SnBrCl (Cmmm) by r²SCAN => hole effective mass (harmonic mean over directions) 0.665 mₑ
LiICl2 (No. 194) by vdW-DF-cx => hole effective mass (harmonic mean over directions) 0.872 mₑ
Li4Sr4Bi3Sb (I4mm), +0.75% uniaxial strain along [100] by BLYP+D3(BJ) (remark: doubtful) => hole effective mass (harmonic mean over directions) 0.202 mₑ
CsBaP (No. 129) by PBEsol => hole effective mass (harmonic mean over directions) 1.000 mₑ, VRH shear modulus G 5.15 GPa, Young's modulus (Voigt–Reuss–Hill average) 13.96 GPa, elastic tensor component C11 28.11 GPa, elastic tensor component C12 4.63 GPa
Ruddlesden-Popper Sr2TiO4 (I4/mmm), +1.5% biaxial strain in the (001) plane, other dimensions held by mBJ => hole effective mass (harmonic mean over directions) 1.849 mₑ
TiSi2O6 (No. 5), +2.4% [010] uniaxial strain by r²SCAN => hole effective mass (harmonic mean over directions) 2.765 mₑ
C6HCl2N3O6 (No. 5), 1.5 GPa by r²SCAN (remark: doubtful) => hole effective mass (harmonic mean over directions) 4.400 mₑ
Cd3ZnTe2Se2 (No. 8), P1 ordering, 50% unlike pairs by r²SCAN => hole effective mass (harmonic mean over directions) 0.239 mₑ
KAlS2 (C2) by r²SCAN (remark: doubtful) => hole effective mass (harmonic mean over directions) 2.514 mₑ
Sr2ScAuO6 (Fm-3m), at 9 GPa by SCAN (remark: doubtful) => hole effective mass (harmonic mean over directions) 2.145 mₑ
Al2Te3 (No. 109) by r²SCAN => hole effective mass (harmonic mean over directions) 0.454 mₑ, VRH shear modulus G 13.12 GPa, Young's modulus (Voigt–Reuss–Hill average) 32.49 GPa, elastic tensor component C11 54.15 GPa, elastic tensor component C12 10.92 GPa
Sc2GeO4 (No. 166), 4.5 GPa by PBEsol => hole effective mass (harmonic mean over directions) 2.135 mₑ
MgLi2SiTe4 (No. 121) by r²SCAN (remark: doubtful) => hole effective mass (harmonic mean over directions) 1.007 mₑ
Sr2BiSbO4BrCl (Pm), at 4 GPa by TPSS => hole effective mass (harmonic mean over directions) 1.342 mₑ
C14H8O2 (P21/c), at 0.5 GPa by r²SCAN (remark: doubtful) => hole effective mass (harmonic mean over directions) 6.218 mₑ
CdPb4S5 (I4/mmm) by LDA => hole effective mass (harmonic mean over directions) 0.181 mₑ